First-principles data

Formula	Space group	Case	Theory	Remark	Result
diffusion of the pair of substitutional Ti and a vacancy on Al sites in bulk CsCl-type RhAl	-	-	DFT (PBEsol)	not checked against measurements	activation energy for migration 2.84 eV
migration of the complex of substitutional Nb and a vacancy on Al sites along the Σ3 (111) symmetric tilt grain boundary about [11̄0] in CsCl-structured IrAl	-	-	RPBE	not checked against measurements	migration energy barrier in the [11̄0] direction 2.06 eV; migration energy barrier in the [112̄] direction 2.06 eV; minimum migration barrier over directions, relative to the bulk value -1.43 eV; migration barrier in the easiest direction minus the bulk's, plus the segregation energy -1.91 eV
cubic Al₃Sc (scandium trialuminide)	Pm3̄m	Y diffusing by the vacancy mechanism, starting from an Y_Al–V_Al pair, whose minimum-energy arrangement puts Y on the Sc sublattice	PBEsol on r2SCAN geometries	not checked against measurements; activation energies built on it missed their lab check	migration energy for three-dimensional diffusion 1.59 eV; highest saddle-point energy for solute jumps, relative to the most stable solute–vacancy pair 1.59 eV